Simulation summary

Calculations on monoclinic ordered AgCu2AsSe1.5S2.5 in Cm with OFR2 (remark: doubtful: it includes the strain energy of another functional's geometry) yield an excess enthalpy over a mechanical mixture of I-42m AgCu2AsS4 and I-42m AgCu2AsSe4 of 5.233 meV per atom.